Task: estimate the LAK result for Fr2TeCl6 [Fm-3m] (+2.4% biaxial strain in the (110) plane).
Answer: 50th-percentile optical transition energy 7.294 eV, energy difference ΔE with respect to the unstrained lattice 2.656 meV per atom and average of the two in-plane principal stresses (tension taken as positive) 0.626 GPa

Q: What does r2SCAN give for Ag6Si2O7 [P2/c] (+1.5% uniaxial strain along [010])?
A: The 50th-percentile optical transition energy is 5.917 eV, the energy difference ΔE with respect to the unstrained lattice is 0.414 meV per atom and the tension-positive uniaxial stress is 0.912 GPa.

Q: What does rev-vdW-DF2 give for NaAs4N3O6 [P6/mmm]?
A: The 50th-percentile optical transition energy is 6.711 eV and the hole eff. mass (directional harmonic avg.) is 2.158 m0.

Q: What does Hartree-Fock give for Na4Y2ScInS8 [C2/m] (+3% biaxial strain in the (100) plane)?
A: The 50th-percentile optical transition energy is 13.61 eV.

Q: What does HSE06+BSE give for Ga6PAs5 [R3]?
A: The 50th-percentile optical transition energy is 4.022 eV.

Q: What does PBEsol give for Sr3WS6 [C2/m]?
A: The 50th-percentile optical transition energy is 1.312 eV.

Q: What does r2SCAN give for Sr3PbTi2O9 [P-3m1] (constrained to the Sr3PbSn2O9 lattice)?
A: The 50th-percentile optical transition energy is 5.995 eV.

Task: estimate the TPSS result for Mg4ZnHgAs4 [P3m1] (-4.5% uniaxial strain along [0001]).
Answer: 50th-percentile optical transition energy 2.953 eV, energy difference ΔE with respect to the unstrained lattice 12.44 meV per atom and tension-positive uniaxial stress -3.861 GPa